DFT results

When BrI₂PbRb (Pmmm, no. 47) (pressurized to 4 GPa) is calculated with LDA, the harmonic average of the effective mass of holes over crystal directions is 0.221 m₀.
We ran PBEsol on Ag₂BaHfTe₄ (Cmm2, no. 35) (pressurized to 4 GPa) (remark: doubtful) and found that its harmonic average of the effective mass of holes over crystal directions is 0.431 m₀.
We ran LDA on tetragonal lead titanate (P4mm, no. 99) (pressurized to 8 GPa) and found that its harmonic average of the effective mass of holes over crystal directions is 0.405 m₀.
We ran PBE on ScGaAl2N4 (P-42m) (+1.5% shear strain between [001] and [100]) (remark: doubtful) and found that its harmonic average of the effective mass of holes over crystal directions is 2.316 m₀.
When a nanosheet of SSeSn is calculated with rev-vdW-DF2, the harmonic average of the effective mass of holes over crystal directions is 0.383 m₀.
When CsKMgSe₂ (P4̄m2, no. 115) is calculated with PBEsol (remark: doubtful), the harmonic average of the effective mass of holes over crystal directions is 1.359 m₀.
We ran PBE on Sr2CaHf3O9 (P4/mmm) (at 4.5 GPa) (remark: doubtful) and found that its harmonic average of the effective mass of holes over crystal directions is 1.205 m₀.
We ran r2SCAN on MgWO₄ (magnesium tungstate) (I4₁/amd, no. 141) and found that its harmonic average of the effective mass of holes over crystal directions is 3.302 m₀.
When ordered ZnS₀.₂₅Se₀.₂₅Te₀.₅ (P4̄2m, no. 111) is calculated with GLLB-SC, the harmonic average of the effective mass of holes over crystal directions is 0.256 m₀.
When ordered SrZr₀.₂₅Ti₀.₇₅O₃ (Pmmm, no. 47) (pressurized to 6 GPa) is calculated with PBE, the harmonic average of the effective mass of holes over crystal directions is 1.236 m₀.
When Ca₂NaO₁₀Ta₃ (P4/mmm, no. 123) is calculated with PBE (remark: doubtful), the harmonic average of the effective mass of holes over crystal directions is 2.250 m₀.
We ran LDA on O₅STi (Pnma, no. 62) ([100], [001] shear strain component = +3%) (remark: doubtful) and found that its harmonic average of the effective mass of holes over crystal directions is 1.567 m₀.
When ordered Mg₀.₁₂₅Cd₀.₃₇₅Zn₀.₅O (P3m1, no. 156) (biaxially strained by +1% in the (0001) plane) is calculated with PBEsol, the harmonic average of the effective mass of holes over crystal directions is 0.278 m₀, the strain energy per atom is 1.119 meV atom⁻¹ and the average in-plane stress (tensile positive) is 1.498 GPa.
When ordered Ge₀.₂₅Si₀.₇₅ (Cm, no. 8) ([100] axis strained uniaxially by +0.75%) is calculated with PBEsol, the harmonic average of the effective mass of holes over crystal directions is 0.180 m₀, the strain energy per atom is 0.559 meV atom⁻¹ and the σ (uniaxial, tension positive) is 1.140 GPa.
When BaTi2SnO6 (P4/mmm) is calculated with SCAN (remark: doubtful), the harmonic average of the effective mass of holes over crystal directions is 0.865 m₀.
We ran LAK on ordered Si₀.₂₅Ge₀.₇₅S₂ (C2, no. 5) and found that its harmonic average of the effective mass of holes over crystal directions is 0.927 m₀.